Calculated properties

1. HfNiSi4 in Amm2, No. 38, under 4 GPa: MS2 density of states N(E) averaged over approximately EF ± 0.2 eV 0.486 states/eV per atom
2. Mg2HgS2Se in Cm: r²SCAN cell volume per atom 24.9 A^3/atom
3. LiCr2InF8 in I422, spins alternating (101) planes: revPBE theoretical lowest direct bandgap 0.904 eV
4. AlIn2O6Sc in R3, No. 146: HSE03 theoretical band gap 3.85 eV
5. GaIn5Se4Te2 in P3m1, No. 156: PET-OMAD-S+D3(BJ) (machine-learned potential) isotropic shear modulus μ (Hill approximation) 16.55 GPa, polycrystalline Young's modulus (Hill) 42.50 GPa, single-crystal elastic constant C11 64.17 GPa, single-crystal elastic constant C12 23.34 GPa, single-crystal elastic constant C13 17.46 GPa, single-crystal elastic constant C33 52.41 GPa
6. TaCo2Al in P4/mmm, spins alternating (100) planes: GGA-PBEsol net magnetic moment μ 0.00 μB per atom; vs expt.: TaCo2Al (phase not stated): saturation moment per atom 0.375 μB (at 4.2 or 5 K)
7. Fe2Pt2Ni in I4mm, on the lattice of Fe2Co2Ni: revTPSS density of states N(E) averaged over approximately EF ± 0.2 eV 1.013 states/eV per atom, spin polarization near EF 0.61 %, max. atomic spin moment ms 2.109 μ_B
8. cubic Laves phase Ir2Sr: RPBE cell volume per atom 19.8 A^3/atom